DFT results

Formula	System	Functional	Remark	Result
fcc-Cu₀.₉₁₇Al₀.₀₈₃ random alloy	-	r²SCAN	-	cell parameter a 3.599 Å; average Al-Al nearest-neighbor distance 2.716 Å; mean first-neighbor Al-Cu distance 2.552 Å; average Cu-Cu nearest-neighbor distance 2.543 Å
amorphous WO₃ with 4.1 OH/nm² (model of the native oxide on W)	reaction Ru(PhEt)(Et-chd) → Ru(PhEt)* + Et-chd (Ru(PhEt)(Et-chd) = (1-ethyl-1,4-cyclohexadiene)(ethylbenzene)ruthenium), lateral cell area: 1.46 nm²	rev-vdW-DF2//r2SCAN+rVV10	not checked against measurements; its electronic state is in doubt; may be too low, as electrons probably enter the slab's coarsely sampled conduction band; one patch of a glass that a learned potential made	net reaction energy with reactants and products at infinite separation 0.08 eV